Within AK13, A-type lutetium sesquioxide is found to have a hole conductivity effective mass (directional harmonic mean) of 1.180 mₑ.